Computed values

tetragonal AuHf (#129), r²SCAN geometry | LAK | Sharvin conductance per unit area through the (001) plane: 0.363 ×10¹⁵ S/m² | Sharvin conductance per unit area through the (100) plane: 0.578 ×10¹⁵ S/m² | Sharvin conductance per unit area through the (110) plane: 0.546 ×10¹⁵ S/m² | Sharvin conductance per unit area through the (101) plane: 0.547 ×10¹⁵ S/m² | Sharvin conductance per unit area through the (111) plane: 0.524 ×10¹⁵ S/m²